Simulation summary

With harmonic transition-state theory on rev-vdW-DF2, we obtain for the reaction Ru(C6H6)(chd)* → Ru(cyclo[CCHCHCHCHCH])(chd)* + H* on Ru(0001) precovered with 2.5 CN per nm² (1.59 nm² cell, chd: 1,3-cyclohexadiene) (remark: this method missed its lab check on clean surfaces' barriers) a log10 of the forward rate constant in s⁻¹ (200 °C) of 6.1, a log10 of the forward rate constant in s⁻¹ (300 °C) of 7.3, a log10 of the forward rate constant in s⁻¹ (400 °C) of 8.1 and a log10 of the backward rate constant in s⁻¹ (300 °C, per site at unit coverages) of -17.1. With harmonic transition-state theory on rev-vdW-DF2, we obtain for splitting of surface-bound MoO(acac) into MoO* and acac* at Mo(110) (acac: acetylacetonate) (remark: this method missed its lab check on barriers; the barrier may be far too high, as the path may not begin at the reactant's lowest pose) a log10 of the forward rate constant in s⁻¹ (200 °C) of 2.5, a log10 of the forward rate constant in s⁻¹ (300 °C) of 4.3, a log10 of the forward rate constant in s⁻¹ (400 °C) of 5.6 and a log10 of the backward rate constant in s⁻¹ (300 °C, per site at unit coverages) of 8.9.